Calculated properties

Q: What does ωB97M-V/SMD//B3LYP-D4 give for the aqueous cleavage of the Si-O bond of Si(OH)2-O in the ring Si(OH)2O(SiH2O)4 (a cluster model of SiO2) by HF with HCl (3 extra explicit H2O, [preassociated etchant] = 1 M, associative mechanism) (remark: this method missed its lab check)?
A: The Gibbs free energy barrier at 25 °C (largest rise from the reactants or any preceding minimum) is 55.8 kJ/mol and the base-10 logarithm of the per-bond Eyring rate in s⁻¹ at 25 °C and a pre-associated etchant concentration of 1 mol L⁻¹ is 3.0.

Task: estimate the r²SCAN+rVV10 result for SiH(NMe2)3 adsorbed on aminated monoclinic HfO2(001), with 3.8 bridging NH2 and 3.8 bridging OH per nm² (molecularly adsorbed at 0.95 per nm²) (remark: the surface is metastable, as it has a lower form).
Answer: net charge of the adsorbed species by Bader partitioning 0.02 e and E<sub>vac</sub>(after adsorption) − E<sub>vac</sub>(before adsorption) -0.46 eV

Q: What does r2SCAN give for InSb (F-43m) with Y on 3.12% of the In sites (4.5×10²⁰ cm⁻³) (periodic array of neutral dopants, at the undoped r2SCAN+rVV10 lattice, no spin-orbit coupling) (remark: the same calculation in HSE06 missed its lab check)?
A: The calculated E<sub>g</sub>(doped) − E<sub>g</sub>(undoped), taken between host-like band edges is 0.144 eV.

Task: estimate the PBE0-D3(BJ)//ωB97X-D3(BJ) result for the reactant complex of the gas-phase insertion MoHCp(CO)3 + SiF2 → Mo(SiHF2)Cp(CO)3 (singlet spin state) (remark: not checked against measurements).
Answer: H<sub>rel</sub> (298 K, separated reactants as zero) -34.1 kJ/mol

Task: estimate the harmonic transition-state theory on r²SCAN+rVV10//rev-vdW-DF2 result for hydrogen loss from adsorbed CHC (CHC* → C2* + H*) on the Mo/Si-terminated (110) slab of tetragonal MoSi<sub>2</sub> (remark: the same calculation in rev-vdW-DF2 missed its lab check on barriers).
Answer: log10 of the rate constant of the forward reaction in s⁻¹ at 200 °C 3.1, log10 of the rate constant of the forward reaction in s⁻¹ at 300 °C 4.9, log10 of the rate constant of the forward reaction in s⁻¹ at 400 °C 6.2 and log₁₀(k_−1/s⁻¹), reverse step, per site with θ = 1 for each reacting adsorbate, T = 300 °C 5.6

Task: estimate the LAK on r²SCAN geometries result for an O atom (bonded to 1 In and 2 Ga; 2.70 Å from the defect) at interstitial H (charge -1; as H on metal; nearest metals Ga at 1.8 Å, In at 1.9 Å, In at 3.0 Å, In at 3.6 Å and In at 3.7 Å) in amorphous In-Ga oxide (In:Ga = 1:1) (remark: such values missed their lab check; a learned potential made the glass; usually not the lowest form at this charge; includes a lasting rearrangement of the glass).
Answer: C_Q(¹⁷O) -5.64 MHz

Task: estimate the LDA on PBEsol geometries result for a random distribution of Br on the Rh sublattice of Rh (Fm-3m, cubic) (c = 5.8/100 per lattice site).
Answer: N(E<sub>F</sub>) 1.3 states/(eV atom)

Q: What does RPBE//rev-vdW-DF2 give for the reaction SiH(CH3)3* → Si(CH3)3* + H* on Ni(111) (remark: the path may rise further; it probably has a faster way to split; only an estimate, as no saddle converged)?
A: The transition-state energy relative to the gas-phase reactant is 0.71 eV.

Q: What does ωB97X-D3(BJ) give for the gas-phase ligand exchange V(N(CH3)2)4 + AlCl3 → V(N(CH3)2)3Cl + Al(N(CH3)2)Cl2?
A: The S(products) − S(reactants) at 298 K and 1 bar is 28.3 J/(mol K) and the zero-point energy correction to the reaction enthalpy is 3.2 kJ/mol.

Task: estimate the r²SCAN+rVV10 result for the reaction As(CH3)3(g) → As(CH3)2* + CH3* (dissociative adsorption; As(CH3)2 goes to the P atom and CH3 to the In atom) at two bonded surface atoms (bare In and bare P) on clean InP(110) (1.47 nm² cell) (remark: this method missed its lab check on barriers; a higher saddle may lie on the way; a lower path may exist).
Answer: activation energy E<sub>a</sub> measured from the adsorbed state 2.61 eV, energy of the transition state with respect to the infinitely separated reactants 1.43 eV and backward energy barrier 2.49 eV

Q: What does r2SCAN give for a free-standing 0.42 nm diameter [110] nanowire of TaC (Fm-3m) (4 atoms per repeat, as Ta2C2, 300 K, current along the wire) (remark: not checked against measurements; magnetic here, unlike the bulk, perhaps spuriously)?
A: The ballistic conductance G with a rigid -0.2 eV shift of the Fermi level is 1.03 G₀, the ballistic conductance G with a rigid -0.1 eV shift of the Fermi level is 0.359 G₀, the ballistic conductance G with a rigid +0.1 eV shift of the Fermi level is 0.391 G₀ and the ballistic conductance G with a rigid +0.2 eV shift of the Fermi level is 0.968 G₀.

Q: What does r2SCAN give for Bi diffusing by the vacancy mechanism in B2 Ti1 (P6/mmm, hexagonal) (replacing titanium, with a titanium-site vacancy as its partner)?
A: The Bader charge on Bi at the saddle point is 0.75 e, the μ(Bi) at the transition state is 0 μ_B, the transition-state relaxation volume is 17.1 Å^3, the shortest Bi–B separation in the transition-state geometry is 2.39 Å and the shortest Bi–Ti separation in the transition-state geometry is 2.54 Å.